First-principles data

a-InGaZnO$_{4}$ (cooling rate 3 K/ps), In atom (bonded to 6 O; 3.36 Å from the defect) at an O vacancy holding two H (charge +2; as one H on metal and a hydroxyl; the missing O was bonded to 2 In and 1 Ga; nearest metals Ga at 1.9 Å, In at 2.0 Å, In at 2.3 Å, Ga at 3.3 Å and Zn at 3.6 Å) by r2SCAN (remark: such values missed their lab check, which had only other elements; a learned potential made the glass) -> ¹¹⁵In C_Q -330 MHz, electric-field-gradient (EFG) asymmetry η 0.80